Simulation summary

1. Zr$_2$CSn MAX phase, biaxially strained by +1.5% in the (0001) plane: SevenNet-0 (machine-learned potential) E(ε) − E(0) 3.617 meV atom⁻¹, mean in-plane normal stress in the tension-positive convention 2.062 GPa
2. trigonal AuAg$_2$In (P3m1), biaxially strained by -2.4% in the (11$\bar{2}$0) plane: PET-OMat-S (machine-learned potential) E(ε) − E(0) 1.305 meV atom⁻¹, mean in-plane normal stress in the tension-positive convention -0.222 GPa
3. trigonal K$_2$Sb$_2$Al$_2$O$_7$ (P$\bar{3}$m1), sheared by +1.2% between the [1$\bar{1}$00] and [0001] axes: PBE+D3 E(ε) − E(0) 0.080 meV atom⁻¹, shear stress 0.122 GPa
4. HfWTi2O8 (Imm2), -1.6% uniaxial strain along [010]: SevenNet-l3i5 (machine-learned potential) E(ε) − E(0) 3.153 meV atom⁻¹, σ (uniaxial, tension positive) -5.489 GPa
5. Ga4TeSe2S (R3m), +2.4% biaxial strain in the (0001) plane: PBE+D3(BJ) E(ε) − E(0) 8.296 meV atom⁻¹, mean in-plane normal stress in the tension-positive convention 2.230 GPa
6. PbO, sheet, +1% uniaxial strain along a shortest lattice vector: rev-vdW-DF2 E(ε) − E(0) 0.548 meV atom⁻¹, uniaxial stress (tension positive) 0.504 N/m
7. monoclinic TaW$_3$GeSi$_7$ (Cm), +1.5% [010] uniaxial strain: PET-OMAD-S (machine-learned potential) E(ε) − E(0) 2.787 meV atom⁻¹, σ (uniaxial, tension positive) 4.336 GPa
8. InGaAs2 (P3m1), +3% biaxial strain in the (11-20) plane: GFN1-xTB (tight binding) E(ε) − E(0) 14.85 meV atom⁻¹, mean in-plane normal stress in the tension-positive convention 3.115 GPa
9. tetragonal Ge$_9$Si (I$\bar{4}$m2), sheared by +2.25% between the [100] and [001] axes: Tersoff (force field) E(ε) − E(0) 2.374 meV atom⁻¹, shear stress 1.511 GPa
10. cubic Ti$_2$C, ε$_{biax}$ = +1.6% in the (110) plane, all other strains zero: PET-MAD-S 1.6 (machine-learned potential) E(ε) − E(0) 7.544 meV atom⁻¹, mean in-plane normal stress in the tension-positive convention 5.382 GPa
11. rhombohedral Zn$_2$SnSiO$_6$ (R3), sheared by +1.12% between the [0001] and [1$\bar{1}$00] axes: rigid-ion Morse (force field) E(ε) − E(0) 0.343 meV atom⁻¹, shear stress 0.999 GPa
12. trigonal Ag$_2$CuIn (P3m1), sheared by +2.25% between the [11$\bar{2}$0] and [0001] axes: PET-OMat-S (machine-learned potential) E(ε) − E(0) 0.943 meV atom⁻¹, shear stress 0.733 GPa
13. fluorite-type NiSi$_2$, +1.2% [001] uniaxial strain: MACE-MPA-0 (machine-learned potential) E(ε) − E(0) 0.702 meV atom⁻¹, σ (uniaxial, tension positive) 1.389 GPa
14. rhombohedral AgBiSe$_2$, biaxially strained by +0.8% in the (10$\bar{1}$0) plane: PBE E(ε) − E(0) 0.615 meV atom⁻¹, mean in-plane normal stress in the tension-positive convention 0.608 GPa
15. Al4PAs2Sb (R3m), +0.5% uniaxial strain along [0001]: GFN1-xTB (tight binding) E(ε) − E(0) 0.186 meV atom⁻¹, σ (uniaxial, tension positive) 0.522 GPa
16. tetragonal Sr$_2$MnO$_4$ (I4/mmm), biaxially strained by +1.6% in the (001) plane: CHGNet 0.3.0 (machine-learned potential) E(ε) − E(0) 2.510 meV atom⁻¹, mean in-plane normal stress in the tension-positive convention 1.919 GPa
17. SnO, free-standing 2D crystal, uniaxial strain ε$_{yy}$ = +2.25%, y in-plane and ⊥ shortest lattice vector: PET-OMat-S (machine-learned potential) E(ε) − E(0) 0.068 meV atom⁻¹, uniaxial stress (tension positive) 0.103 N/m
18. orthorhombic Ba$_3$ZrTi$_2$O$_9$ (Amm2), biaxially strained by -1% in the (001) plane: r2SCAN E(ε) − E(0) 3.054 meV atom⁻¹, mean in-plane normal stress in the tension-positive convention -3.683 GPa
19. orthorhombic Mn$_2$SSe (C222), sheared by +3.38% between the [001] and [100] axes: PBE E(ε) − E(0) 1.522 meV atom⁻¹, shear stress 0.665 GPa
20. trigonal SnPb$_2$SeTe$_2$ (P$\bar{3}$m1), +2.4% [11$\bar{2}$0] uniaxial strain: PBEsol E(ε) − E(0) 2.897 meV atom⁻¹, σ (uniaxial, tension positive) 1.262 GPa
21. Sn2GeSiO8 (P2/m), +2.25% biaxial strain in the (001) plane: PET-MAD-S 1.6 (machine-learned potential) E(ε) − E(0) 11.57 meV atom⁻¹, mean in-plane normal stress in the tension-positive convention 7.907 GPa
22. tetragonal AuBr (P4$_2$/ncm), -2% [100] uniaxial strain: LDA E(ε) − E(0) -0.471 meV atom⁻¹, σ (uniaxial, tension positive) 0.276 GPa
23. tetragonal RhCoAl$_2$ (P4/mmm), +1.5% [100] uniaxial strain, lateral dimensions fixed: MACE-MPA-0 (machine-learned potential) E(ε) − E(0) 3.013 meV atom⁻¹, σ (uniaxial, tension positive) 4.973 GPa
24. tetragonal TiWRuAl$_2$ (I4mm), +1% [100] uniaxial strain: PBEsol (remark: doubtful) E(ε) − E(0) 0.332 meV atom⁻¹
25. monoclinic H$_3$TeCCl$_3$ (P2$_1$/c), +2% [010] uniaxial strain: PET-MAD-S 1.6+D3(BJ) (machine-learned potential) E(ε) − E(0) 0.189 meV atom⁻¹, σ (uniaxial, tension positive) 0.123 GPa
26. TaNbAsP (Cm), +1.5% uniaxial strain along [010], other dimensions held: PET-OMAD-S (machine-learned potential) E(ε) − E(0) 3.359 meV atom⁻¹, σ (uniaxial, tension positive) 4.257 GPa
27. orthorhombic Si$_3$C$_2$Ge (Imm2), biaxially strained by -3% in the (001) plane: r2SCAN (remark: doubtful) E(ε) − E(0) 22.30 meV atom⁻¹
28. La5YO9 (P3m1), -2.4% biaxial strain in the (0001) plane: PBE E(ε) − E(0) 14.24 meV atom⁻¹, mean in-plane normal stress in the tension-positive convention -5.968 GPa
29. orthorhombic WGeSi (Cmcm), biaxially strained by -1% in the (010) plane: PBE E(ε) − E(0) 4.556 meV atom⁻¹, mean in-plane normal stress in the tension-positive convention -4.611 GPa
30. orthorhombic Au$_4$In$_7$Sb (Amm2), -1.5% [010] uniaxial strain: PET-OMAD-S (machine-learned potential) E(ε) − E(0) 0.600 meV atom⁻¹, σ (uniaxial, tension positive) -0.543 GPa
31. akimotoite (MgSiO3) (R-3), +1% uniaxial strain along [0001]: rigid-ion Morse (force field) E(ε) − E(0) 0.938 meV atom⁻¹, σ (uniaxial, tension positive) 3.239 GPa
32. Pt2GeSi (Pmma), +1% biaxial strain in the (001) plane: PET-OMAD-S (machine-learned potential) E(ε) − E(0) 2.490 meV atom⁻¹, mean in-plane normal stress in the tension-positive convention 2.608 GPa